DFT results

B3LYP gives In2Al2P2SbAs [Pm] (remark: doubtful: it includes the strain energy of another functional's geometry) an energy of mixing from InAlPAs and InAlPSb in the Pm structure of -10.83 meV/atom.